Within LAK on r2SCAN geometries, a Ga atom (neighbours O at 1.85, 1.89, 1.91 and 2.03 Å; H at 1.69 Å; nearest metal In at 2.95 Å; 1.69 Å from the defect) at an O vacancy holding one H (charge -1; as H on metal; the missing O was bonded to 3 In and 1 Ga; nearest metals Ga at 2.0 Å, In at 2.2 Å, In at 2.3 Å, In at 2.7 Å and In at 3.0 Å) in low-density amorphous InGaZnO4 (5.53 g/cm³) (remark: such values missed their lab check; a learned potential made the glass; metals trap two of the electrons, and in HSE06 such forms are almost never as stable as charge +1) is found to have a C_Q(⁷¹Ga) of 13.7 MHz and a quadrupole asymmetry parameter η of 0.49.